DFT results

- α-cristobalite SiO<sub>2</sub>(101) with a surface OCH<sub>3</sub> density of 4.9 nm⁻², reaction BuSH → SBu* + H* (by S-H scission, opening one of the surface's Si-O bonds; BuSH = butanethiol), 1.63 nm² supercell: ωB97M-V//r2SCAN+rVV10 (remark: r2SCAN+rVV10 missed its lab check on barriers) energy barrier with respect to the adsorbed state 1.97 eV, apparent activation energy relative to the separated reactants 1.43 eV
- bare Si(100), with buckled dimers (p(2×2)), reaction Si2H6 → SiH2(SiH3)* + H*, 1.18 nm² cell: optB88-vdW//r2SCAN+rVV10 (remark: r2SCAN+rVV10 missed its lab check on barriers; a lower path may exist) energy barrier with respect to the adsorbed state 0.24 eV, apparent activation energy relative to the separated reactants -0.44 eV